crystal  symmetry  case  theory  remark  result
ZnGaSnSb$_3$  No. 44  hole transport  r2SCAN+SOC  The undoped crystal's own electrons and holes change the coefficient by 10 μV/K or more up to 10¹⁹ per cm³ at 300 K, up to 10²⁰ at 600 K and up to 10²⁰ at 900 K, and the second set's often at heavier doping and lower temperature too. Those values, of which some even have their sign reversed, hang on the gap, and on giving electrons and holes the same relaxation time. r2SCAN can close a real gap  S (900 K, doping 1e+21 cm⁻³) 81 μV K⁻¹
La8CoRuIr2  P2/m  -  DFT (r2SCAN)  -  electric field gradient V$_{zz}$ at Ir -11.2 ×10²¹ V/m²; η$_Q$(Ir) 0.96; magnitude of the Ir quadrupole coupling constant 221 MHz; Ir NQR frequency ν$_{NQR}$ (highest line) 126 MHz